DFT results

DFT-HSE06 run on CsAgAlF₆ [C2], constrained to the RbAgAlF₆ lattice finished: density of states within about 0.2 eV of the Fermi level = 0.537 states/eV per atom
BLYP run on NbPt2 [I4/mmm] finished: density of states within about 0.2 eV of the Fermi level = 0.522 states/eV per atom, mean Fermi velocity = 4.431 10⁵ m/s
DFT-PBEsol run on SrPtGa₂Si [I4mm], constrained to the SrPtAl₂Si lattice finished: density of states within about 0.2 eV of the Fermi level = 0.383 states/eV per atom, Drude plasma energy (mean over directions) = 5.327 eV, Drude plasma energy (in the basal plane) = 5.404 eV, Drude plasma energy (along c) = 5.167 eV, resistivity times mean free path, ρλ (mean over directions) = 13.25 10⁻¹⁶ Ω m², resistivity times mean free path, ρλ (in the basal plane) = 12.58 10⁻¹⁶ Ω m²
DFT-HSE06 run on ZnGa₂ [Fm-3m] (remark: doubtful) finished: density of states within about 0.2 eV of the Fermi level = 0.299 states/eV per atom, mean Fermi velocity = 14.99 10⁵ m/s